DFT (r2SCAN) predicts that the B_Si–B_Si center in 3C-silicon carbide (3C polytype, charge -1, Cs symmetry, local vibrational mode: the 4th highest of 4, in a phonon gap) (remark: its lab check passed, but had no case like this) has a harmonic wavenumber ν̃ of 672 1/cm and an ω_harm (¹¹B → ¹⁰B at both defect B atoms) of 679 1/cm.